## adsorbate-free wurtzite-type ZnO(10-10), surface Zn atom (bonded to 3 O, and to O of the adsorbate; 0.1 Å below the adsorbate-free surface's top heavy atom) beside the adsorbed product of the step MoO2Cl2 → MoO2Cl* + Cl*, coverage 0.75 × 10¹⁴ cm⁻²
PBEsol ΔSCF on r²SCAN+rVV10 geometries results
remark: its lab check passed, but had no case like this; the product may have lower forms
Zn 2p3/2 binding energy shift relative to the substrate peak: 0.20 eV

## bare amorphous InGaZnO4, surface Zn atom (bonded to 3 O, and to C of the adsorbate; 1.0 Å below the adsorbate-free surface's top heavy atom) beside intact adsorbed AlEt3, coverage 0.86 per nm²
HSE06 ΔSCF on r²SCAN+rVV10 geometries results
remark: its lab check passed, but had no case like this; one small patch, and a learned potential made the glass; at best metastable, as a reacted form is lower
Zn 2p3/2 binding energy shift relative to the substrate peak: 0.64 eV